First-principles data

compound & symmetry & system & method & remark & average volume per atom [Å³/atom] \\
\hline
monoclinic AgBO2 & Cc, #9 & - & MACE-MPA-0 (machine-learned potential) & doubtful: it relaxed to a cell whose proportions differ from the given one's by over 8% & 16.6 \\
rhombohedral CdHfN2 & R-3m, #166 & biaxial ε_∥ = +1.6%, (0001) plane & HSE06 & - & 12.8 \\
orthorhombic ScCoIr2B2 & Cccm, #66 & biaxial ε_∥ = +2%, (010) plane & HSE06 & - & 12.2 \\
cubic LuRu2 & Fd-3m, #227 & - & rMS-RPBEl & - & 17.0 \\